Calculated properties

Co2PdNi2 [I4mm] | EAM (force field) | bulk modulus B0 168 GPa
cubic RuRhAgAl [No. 216] | PET-OMat-S (machine-learned potential) | bulk modulus B0 175 GPa